Simulation summary

G0W0@ωB97X-D3(BJ)//ωB97X-D3(BJ) gives gaseous GaCl2(Me-amd) (name: dichloro(N,N'-dimethylacetamidinato)gallium) (remark: not checked against measurements) an ionisation energy of occupied level 14, counted from the highest, degenerate levels grouped of 16.4 eV, an ionisation energy of occupied level 15, counted from the highest, degenerate levels grouped of 17.1 eV, an ionisation energy of occupied level 16, counted from the highest, degenerate levels grouped of 17.3 eV, an ionisation energy of occupied level 17, counted from the highest, degenerate levels grouped of 18.3 eV, an ionisation energy of occupied level 18, counted from the highest, degenerate levels grouped of 21.9 eV and an ionisation energy of occupied level 19, counted from the highest, degenerate levels grouped of 23.7 eV. G0W0@ωB97X-D3(BJ)//ωB97X-D3(BJ) gives gaseous InCl2(Me-amd) (name: dichloro(N,N'-dimethylacetamidinato)indium) (remark: not checked against measurements) an ionisation energy of occupied level 14, counted from the highest, degenerate levels grouped of 17.0 eV, an ionisation energy of occupied level 15, counted from the highest, degenerate levels grouped of 18.1 eV, an ionisation energy of occupied level 16, counted from the highest, degenerate levels grouped of 21.8 eV, an ionisation energy of occupied level 17, counted from the highest, degenerate levels grouped of 23.4 eV, an ionisation energy of occupied level 18, counted from the highest, degenerate levels grouped of 23.5 eV and an ionisation energy of occupied level 19, counted from the highest, degenerate levels grouped of 24.5 eV. G0W0@ωB97X-D3(BJ)//ωB97X-D3(BJ) gives gaseous GaCl2(OtBu) (name: (tert-butoxo)dichlorogallium) (remark: not checked against measurements) an ionisation energy of occupied level 14, counted from the highest, degenerate levels grouped of 22.8 eV, an ionisation energy of occupied level 15, counted from the highest, degenerate levels grouped of 24.9 eV, an ionisation energy of occupied level 16, counted from the highest, degenerate levels grouped of 24.9 eV, an ionisation energy of occupied level 17, counted from the highest, degenerate levels grouped of 25.3 eV, an ionisation energy of occupied level 18, counted from the highest, degenerate levels grouped of 27.5 eV and an ionisation energy of occupied level 19, counted from the highest, degenerate levels grouped of 27.8 eV. G0W0@ωB97X-D3(BJ)//ωB97X-D3(BJ) gives gaseous Sb(vinyl)Cl2 (name: dichloro(vinyl)antimony) (remark: not checked against measurements) an ionisation energy of occupied level 14, counted from the highest, degenerate levels grouped of 25.4 eV. G0W0@ωB97X-D3(BJ)//ωB97X-D3(BJ) gives gaseous InMe2(SiMe3) (name: dimethyl(trimethylsilyl)indium) (remark: not checked against measurements) an ionisation energy of occupied level 14, counted from the highest, degenerate levels grouped of 23.2 eV, an ionisation energy of occupied level 15, counted from the highest, degenerate levels grouped of 23.6 eV and an ionisation energy of occupied level 16, counted from the highest, degenerate levels grouped of 23.7 eV. G0W0@ωB97X-D3(BJ)//ωB97X-D3(BJ) predicts that gaseous Zn(acac)2 (name: bis(acetylacetonato)zinc) (remark: not checked against measurements) has an ionisation energy of occupied level 14, counted from the highest, degenerate levels grouped of 14.9 eV, an ionisation energy of occupied level 15, counted from the highest, degenerate levels grouped of 15.0 eV, an ionisation energy of occupied level 16, counted from the highest, degenerate levels grouped of 15.4 eV, an ionisation energy of occupied level 17, counted from the highest, degenerate levels grouped of 15.5 eV, an ionisation energy of occupied level 18, counted from the highest, degenerate levels grouped of 16.1 eV and an ionisation energy of occupied level 19, counted from the highest, degenerate levels grouped of 16.1 eV. G0W0@ωB97X-D3(BJ)//ωB97X-D3(BJ) predicts that gaseous GaMe(NMe3) (name: methyl(trimethylamine)gallium) (remark: not checked against measurements) has an ionisation energy of occupied level 14, counted from the highest, degenerate levels grouped of 24.6 eV and an ionisation energy of occupied level 15, counted from the highest, degenerate levels grouped of 29.2 eV. G0W0@ωB97X-D3(BJ)//ωB97X-D3(BJ) predicts that gaseous GaMe(NMe2)2 (name: bis(dimethylamido)(methyl)gallium) (remark: not checked against measurements) has an ionisation energy of occupied level 14, counted from the highest, degenerate levels grouped of 21.9 eV, an ionisation energy of occupied level 15, counted from the highest, degenerate levels grouped of 22.6 eV, an ionisation energy of occupied level 16, counted from the highest, degenerate levels grouped of 25.3 eV and an ionisation energy of occupied level 17, counted from the highest, degenerate levels grouped of 27.3 eV.